Compound; System; Functional; Remark; Result
a single Ir adatom at an A step (with a square microfacet) of Ag(111); -; RPBE; the adatom is metastable, as it's lower once it enters or rearranges the surface; energy at the step's foot relative to the terrace -0.929 eV
amorphous mixed oxide of indium, gallium and zinc in the atomic proportions 1:1:4; O atom (bonded to 1 In, 1 Ga and 2 Zn at 1.87 to 2.14 Å) (the higher in coupling of 2 such), melt-quench model no. 5, without defects; r2SCAN; "such values missed their lab check; a learned potential made the glass"; "quadrupole coupling C_Q of ¹⁷O 2.98 MHz; field-gradient asymmetry η 0.46"
(2×1) reconstruction of clean Si(001); "band of the umbrella of SiH3 bonded to C (mixed with the antisymmetric deformation of SiH3 bonded to C; one mode per cell) at the reacting site after the step SiH4(g) → SiH3* + H* (at the two atoms of one dimer (bare Si and bare C)), 2.4 nm² per periodic cell"; rev-vdW-DF2; "not checked against measurements; another conformer than in r2SCAN+rVV10; the product may have lower forms"; infrared intensity (per cell, field normal to the surface) 55 km/mol
α-CaF₂; Ca-site vacancy, net magnetization 1 μB (q = +1), 0 μB (q = 0); HSE06; such values missed their lab check; relaxation energy (charge 0, from the geometry of charge +1) 3.61 eV
intermediate formed when RuOF₄ undergoes gas-phase ligand exchange with Al(CH₃)₂Cl to yield RuOClF₃ and Al(CH₃)₂F; S = 0, new bonds formed and old bonds not yet broken; ωB97X-D3(BJ); -; "entropy at 298 K and 1 bar relative to the separated reactants -173.7 J/(mol K); total Hirshfeld charge on the first reactant's atoms -0.07 e"
C on O's site near the interface of amorphous HfO2 on amorphous InGa3Zn2O8; 6.8 Å into the amorphous InGa3Zn2O8 from interface 2; r2SCAN; "one site in one model; one charge is only metastable; the glass itself may hold the carrier; includes a wider rearrangement of the stack; the same calculation in HSE06 missed its lab check"; transition level above valence band of amorphous InGa3Zn2O8 (+2/+1) 2.61 eV
uncovered In₀.₅Ga₀.₅As (110) crystal face; "etch step *In + *AsH2 + HF(g) → *In-F + AsH3(g) (HF turning AsH2 into AsH3, with its F going to In; once the site has reacted with 2 HF), A_cell = 1.46 nm²"; r²SCAN+rVV10; "not checked against measurements; a higher saddle may lie on the way; the alloy is an ordered stand-in; the barrier may be largely the molecule's release from another site; the saddle covers only a later part of the step"; "activation barrier (from the adsorbed state) 0.40 eV; transition-state energy (relative to the separated reactants) -0.22 eV; overall barrier (largest rise from any state to a later one, desorption included) 0.99 eV"
gaseous NiH2; name: nickel dihydride; G0W0@ωB97X-D3(BJ)//ωB97X-D3(BJ); "not checked against measurements; a ground state's spin is unsure"; "binding energy of occupied level 7 (counted from the highest, with levels of like energy grouped) 12.6 eV; binding energy of occupied level 8 (counted from the highest, with levels of like energy grouped) 13.2 eV; binding energy of occupied level 9 (counted from the highest, with levels of like energy grouped) 13.9 eV; binding energy of occupied level 10 (counted from the highest, with levels of like energy grouped) 14.6 eV"